Calculated properties

Compound	Symmetry	System	Method	Remark	Result	experiment
Cs2SnP2	Ibam	-	r2SCAN+rVV10	-	formation energy -0.53 eV per atom	-
rhombohedral Nb₇Co₆	R3̄m	-	DFT-r2SCAN	-	formation energy -0.08 eV per atom	-
rhombohedral Ti₄CN₃	R3̄m	-	DFT-PBEsol	-	shear modulus 207 GPa; Young's modulus 502 GPa	-
monoclinic Ag₂HgSiTeSe₃	Cm	-	the study of doping limits (r2SCAN+rVV10, against HSE06's band edges)	-	n-type doping limit below the conduction-band bottom 0.26 eV; p-type doping limit above the valence-band top 0.17 eV	-
La3Ag4Si4	Immm	(114) surface	RPBE	on (114), O next to Ag and La, H to La and Si	energy of H2O's fragments side by side in RPBE -0.94 eV	-
tetragonal MgPd₂Cu	I4/mmm	-	DFT-r2SCAN	-	density 8.80 g/cm³; energy above competing phases -11 meV/atom; cohesive energy 3.93 eV/atom; states at Fermi level 0.22 per eV per atom	-
YRhZn	Pnma	-	DFT-r2SCAN	-	density 7.62 g/cm³; energy above competing phases -22 meV/atom; cohesive energy 4.43 eV/atom; states at Fermi level 0.48 per eV per atom	-
Na2Ni7O14	P-1	-	r2SCAN+U	the magnetic order is undecided	largest atomic moment 0.93 μB; magnetisation 0.00 T; lead of parallel spins over the best other order -5 meV per magnetic atom	-
tetragonal FeAl	P4/mmm	-	DFT-r2SCAN	-	shear modulus 81 GPa; Young's modulus 205 GPa	FeAl (Pm-3m): Young's modulus 260 GPa
Ti9C2N4	P-3c1	(10-13) surface	DFT-PBEsol	-	surface energy 2.62 J/m²	-
ZnTe	-	-	r2SCAN+rVV10	-	density 5.70 g/cm³; cohesive energy 2.63 eV/atom	density 5.6 g/cm³ (zincblende, 300 K), cohesive energy 2.28 eV per atom (heats of formation)
hexagonal UPt₃	P6₃/mmc	-	the Hubbard-I limit (on PBEsol, with multiplets scaled as the lanthanides' are)	-	f ion's valence in the Hubbard-I limit 4; energy to bring an electron from the filled bands into the f shell, in the Hubbard-I limit 1.1 eV	-